First-principles data

| Formula | System | Functional | DOS within ~0.2 eV of EF [states/eV per atom] | Degree of spin polarisation around EF [%] | Largest local spin magnetic moment μ_spin [μB] |
|---|---|---|---|---|---|
| Au4Nb | (0001) thin film, parent-cubic {111} orientation, thickness of about 12 Å, with replacement of the outermost gold by nickel | GGA-PBEsol | 1.752 | -64.87 | 0.627 |